First-principles data

Hf3Cu2Ga3 [Cmcm] by DFT-r2SCAN -> shear modulus G 81 GPa, E-modulus 203 GPa
Fe3NiP2 [No. 26] by DFT-r2SCAN -> shear modulus G 98 GPa, E-modulus 256 GPa
HgGeSb2 [I-42d] by r2SCAN+rVV10 -> shear modulus G 24 GPa, E-modulus 61 GPa
Mn2Ir [No. 65] by DFT-r2SCAN -> shear modulus G 110 GPa, E-modulus 271 GPa
TiV2Mo3B4 [No. 38] by DFT-r2SCAN -> shear modulus G 208 GPa, E-modulus 502 GPa
MnPd5Ge [No. 123] by DFT-r2SCAN -> shear modulus G 58 GPa, E-modulus 155 GPa
Pd7B3 [No. 186] by DFT-PBEsol -> shear modulus G 61 GPa, E-modulus 167 GPa
Ta10Al6B [No. 162] by DFT-r2SCAN -> shear modulus G 104 GPa, E-modulus 263 GPa
niobium tetrafluoride [No. 139] by DFT-r2SCAN -> shear modulus G 35 GPa, E-modulus 85 GPa
La4As3Se [No. 139] by r2SCAN+rVV10 -> shear modulus G 44 GPa, E-modulus 111 GPa
YNi2Ga [No. 194] by r2SCAN+rVV10 -> shear modulus G 48 GPa, E-modulus 124 GPa
ScTaO4 [Pbcn] by DFT-r2SCAN -> shear modulus G 112 GPa, E-modulus 287 GPa
Ti4N5 [I4/m] by DFT-PBEsol -> shear modulus G 174 GPa, E-modulus 423 GPa
Y16Mo15O44(AsO4) [No. 2] by r2SCAN+U -> shear modulus G 70 GPa, E-modulus 186 GPa
Mn3Al9Sn [No. 194] by DFT-r2SCAN -> shear modulus G 47 GPa, E-modulus 121 GPa
SrCu7O12 [No. 204] by DFT-r2SCAN -> shear modulus G 78 GPa, E-modulus 206 GPa